| compound | space group | system | method | remark | result |
|---|---|---|---|---|---|
| Li2K2SeTe | No. 99 | - | DFT-LDA | - | computed widest gap near the Fermi level 2.174 eV; computed gap between filled and empty levels 2.174 eV |
| Nb3Te5 | No. 1 | neutral V_Nb defect (site 2 of 6), Te-rich limit, 32-atom supercell | PET-MAD-S 1.6 (machine-learned potential) | - | formation energy -1.92 eV |
| europium(II) hydride (0 0 1) | No. 62 | thickness t = 10.4 Å | PBEsol+SOC | - | magnetic moment 2.32 μB/atom |
| AlZnCuPd (1 1 0) | No. 99 | thickness t = 10.7 Å | r2SCAN+D3(BJ) | - | density of states within about 0.2 eV of the Fermi level 0.329 states/eV per atom |
| InCa3O | No. 221 | neutral V_In defect, 35-atom supercell | DFT (PBEsol) | - | density of states within about 0.4 eV of the Fermi level 0.467 states/eV per atom |
| Pb3SSeTe | P21/m | - | DFT (PBEsol) | - | transverse speed of sound in a polycrystal 1.417 km/s; elastic Debye temperature 145.0 K |
| strontium tellurate (0 0 1) | No. 13 | thickness t = 10.6 Å | hybrid DFT (HSE06) | - | surface energy 0.63 J/m2 |
| Y6As5S | No. 12 | Sc_Y defect (site 2 of 2), 1 in every 18 substituted | DFT (PBEsol) | - | lattice constant a 6.970 Å; lattice constant b 12.06 Å; lattice constant c 6.970 Å; mean distance from the doped site to its 6 nearest neighbours 2.780 Å; change in volume per atom -0.870 % |
| LaAs5 | P21/m | - | SG4 | - | computed gap between filled and empty levels 0.000 eV |
| MgCa3O4 | No. 65 | S_O defect (next to 5 Ca and 1 Mg), 1 in every 16 substituted | GW (G0W0@PBEsol) | - | computed widest gap near the Fermi level 5.335 eV; computed gap between filled and empty levels 5.335 eV |
| Zn5CdSeTe5 | No. 156 | I_Se defect, 1 in every 4 substituted | hybrid DFT (HSE06) | doubtful | computed widest gap near the Fermi level 1.187 eV; net spin moment of the cell 0.500 μB; largest spin moment on one atom 0.026 μB |
| WTa5 | No. 123 | - | hybrid DFT (HSE06) | - | density of states within about 0.2 eV of the Fermi level 0.886 states/eV per atom |